Calculated properties

Compound & Space group & System & Functional & DOS near E$_F$ (about ±0.2 eV) [states/eV per atom] \\
\hline
ordered Hf$_{0.25}$Zr$_{0.25}$Ti$_{0.5}$N & No. 99 & - & MS-B86bl & 0.387 \\
Y$_2$IrNi & No. 11 & (010) face, thickness t = 8.1 Å & DFT-PBEsol & 0.658 \\
MgHf$_2$S$_4$ & No. 12 & (110) face, thickness t = 10.2 Å & DFT-r2SCAN & 0.326 \\
W$_5$Ir$_4$Ni & No. 123 & - & SOGGA & 0.564 \\